DFT results

| compound | case | method | remark | O 1s binding energy shift in the initial-state approximation, relative to the O mean in the pristine film [eV] | initial-state O 1s core-level binding energy shift relative to the same atom in the defect-free structure [eV] |
|---|---|---|---|---|---|
| amorphous InGaZnO4 | O atom (bonded to 2 Ga and 1 Zn; 3.36 Å from the defect) at interstitial H (charge -1; as a hydroxyl; nearest metals Zn at 2.4 Å, Ga at 2.5 Å, Ga at 2.5 Å, In at 2.7 Å and Zn at 3.2 Å) | DFT-r2SCAN | not checked against measurements; a learned potential made the glass; metals trap two of the electrons, and in HSE06 such forms are almost never as stable as charge +1; includes a lasting rearrangement of the glass; without the cell's charged background, about 0.2 eV higher per unit of positive charge; with the core hole its sign may differ | 0.13 | 0.06 |